First-principles data

- PbSnS2 in P-1, point defect Sb_Sn, 1 in 8: HSE06 (remark: doubtful: it includes the strain energy of another functional's geometry) substitution energy 1.0 eV
- SrRh6GeAs3 in P-6m2, point defect P_As, 1 in 9: HSE06 substitution energy -0.3 eV
- Cd6SeTe5 in P1, I substituting for Se, 1 in 4: PBEsol substitution energy 0.7 eV
- MgCu2SnSe4 in Pmn21, point defect Cd_Cu, 1 in 8: r2SCAN substitution energy 0.0 eV
- ordered Cd0.6Hg0.4Se in Cm, point defect In_Cd (site 2 of 2), 1 in 9: r2SCAN substitution energy 0.5 eV
- Sc3CoIn3Ge2 in P31m, point defect Al_Ge, 1 in 6: HSE06 substitution energy 0.5 eV
- Mg2BiVO6 in Cmcm, point defect S_O (4-fold site), 1 in 24: vdW-DF-cx (remark: doubtful: it includes the strain energy of another functional's geometry) substitution energy 3.1 eV
- PtNi2Si3 in R3m, point defect Bi_Si (site 1 of 3), 1 in 12: PBEsol substitution energy 1.6 eV
- A15 Mo3Ir, point defect Pd_Mo, 1 in 24: optPBE-vdW substitution energy 0.2 eV
- ordered CdIn1.5Al0.5O4 in R-3m, point defect Sn_In, 1 in 6: vdW-DF2 (remark: doubtful: it includes the strain energy of another functional's geometry) substitution energy 0.3 eV
- Ga3PAsSb in P-4m2, point defect Sn_As, 1 in 4: SevenNet-0 (machine-learned potential) substitution energy 1.0 eV
- CaZrIr4Si4 in P4/mmm, Pt substituting for Ir, 1 in 12: PET-MAD-S 1.6 (machine-learned potential) substitution energy 0.2 eV
- ordered HfSn0.5Ge0.5O4 in Pm, point defect F_O (site 5 of 8), 1 in 16: SevenNet-l3i5 (machine-learned potential) substitution energy 0.1 eV
- Ta4ZnGaC2 in P-6m2, Sn substituting for Ga, 1 in 4: PET-OMAD-S (machine-learned potential) substitution energy 0.5 eV
- Hf4NiSn in P4/mcc, point defect Bi_Sn, 1 in 4: rev-vdW-DF2 (remark: doubtful: it includes the strain energy of another functional's geometry) substitution energy 0.7 eV
- TaMn4Rh in F-43m, Cr substituting for Mn, 1 in 16: SevenNet-0 (machine-learned potential) substitution energy 0.0 eV
- dirhodium trioxide(II), point defect S_O (site 1 of 2), 1 in 24: r2SCAN substitution energy 1.8 eV
- CaV2O6 (calcium metavanadate) in C2/m, point defect C_O (site 3 of 3), 1 in 18: r2SCAN substitution energy 8.3 eV
- TaSnSSe3 in P3m1, point defect Cl_S, 1 in 4: PET-OMAD-S (machine-learned potential) (remark: doubtful: it includes the strain energy of another functional's geometry) substitution energy -0.6 eV
- Ni2Ge (dinickel germanide) in P63/mmc, point defect Sn_Ge, 1 in 12: LDA (remark: doubtful: it includes the strain energy of another functional's geometry) substitution energy 0.8 eV
- MoCo3Si4 in R3, point defect Ga_Si (next to 6 Co, 1 Mo and 6 Si), 1 in 16: r2SCAN-L (remark: doubtful: it includes the strain energy of another functional's geometry) substitution energy 0.4 eV
- MgTiZn2 in P4/mmm, In substituting for Zn, 1 in 16: PBEsol substitution energy 0.2 eV
- NbW3CN3 in P-6m2, point defect Ta_W, 1 in 9: vdW-DF3-opt1 (remark: doubtful: it includes the strain energy of another functional's geometry) substitution energy -1.8 eV
- In3Ga2AlN6 in R3, Pb substituting for Ga (site 1 of 2), 1 in 4: r2SCAN substitution energy 2.8 eV
- Ti2PtPdIn2 in P-6m2, Pb substituting for In (next to 3 Pd, 2 Pt and 6 Ti), 1 in 12: PBEsol (remark: doubtful) substitution energy 0.7 eV
- UPt2Sn in P63/mmc, point defect In_Sn, 1 in 8: PBEsol substitution energy 0.3 eV
- Ca2Rh4Sn3Sb in C222, point defect Bi_Sn (4-fold site), 1 in 9: BEEF-vdW (remark: doubtful: it includes the strain energy of another functional's geometry) substitution energy 0.8 eV
- Sb2AsSe2 in C2/m, Sn substituting for Sb (3-fold site), 1 in 12: HSE06+D3(BJ) (remark: doubtful: it includes the strain energy of another functional's geometry) substitution energy 0.3 eV
- ordered In0.375Ga0.125Al0.5N in P3m1, point defect O_N (site 2 of 8), 1 in 32: PBEsol (remark: doubtful) substitution energy -1.9 eV
- CaYSe2 in P4/mmm, Pb substituting for Ca, 1 in 8: r2SCAN-L (remark: doubtful: it includes the strain energy of another functional's geometry) substitution energy 3.7 eV
- Y2CoZn in Fm-3m, point defect Ni_Co, 1 in 8: HSE06 substitution energy -1.1 eV
- Ga6Al2N5P3 in Cm, As substituting for P (site 3 of 3), 1 in 6: HSE06 substitution energy 0.7 eV